InGa5Te3Se3 (Cm)
functional: rev-vdW-DF2
average volume per atom: 29 Å³ per atom

Ta3S4 (P63/m)
functional: r²SCAN
average volume per atom: 19 Å³ per atom